Compound  Symmetry  System  Theory  Static k value
BrF2Rb  R-3m  ε_biax = -0.75% in the (0001) plane  r2SCAN+D3(BJ)  5.0